First-principles data

Task: estimate the r2SCAN ΔSCF result for the hydrogen–sodium complex (H_i–Na_Zn) in zinc-blende ZnS (space group F-43m) (charge 0, atom: Na with 6 S at 2.53 to 3.13 Å and 3 Zn at 2.84 Å, part of the defect) (remark: such values missed their lab check, which had only other elements).
Answer: Na 1s BE shift referenced to the sodium-on-zinc defect with charge -1 1.11 eV, initial-state component of the Na 1s XPS chemical shift, referenced to sodium substituting for zinc in the -1 charge state 1.18 eV and final-state component of the Na 1s CLS (vs. Na_Zn with q = -1) -0.07 eV